Computed values

At the GGA-PBEsol level, Ge3Si [C2/m] (+1.6% biaxial strain in the (100) plane) shows a lattice constant a of 7.954 Å, a lattice constant b of 8.077 Å, a lattice constant c of 6.988 Å, a density of 4.489 g/cm³, a mean distance to the nearest neighbour of 2.419 Å and a shortest distance from Ge to its first shell of neighbours of 2.418 Å.
According to GGA-PBEsol, hexagonal InScO3 [P63/mmc] (+0.5% isotropic strain within the (0001) plane) has a lattice constant a of 3.442 Å, a lattice constant c of 12.46 Å, a density of 5.396 g/cm³, a mean distance to the nearest neighbour of 2.082 Å, a shortest distance from In to its first shell of neighbours of 2.230 Å and a longest distance from In to its first shell of neighbours of 2.230 Å.
At the GGA-PBEsol level, tetragonal CuLaMo2O8 [I-4] (under 4 GPa) shows a lattice constant a of 5.189 Å, a lattice constant c of 10.87 Å, a density of 5.927 g/cm³, a mean distance to the nearest neighbour of 1.882 Å and a mean distance from the Cu site to its 8 nearest neighbours of 2.351 Å.
At the GGA-PBE level, hexagonal NbVZn4 [P63/mmc] shows a lattice constant a of 5.005 Å and a lattice constant c of 16.22 Å.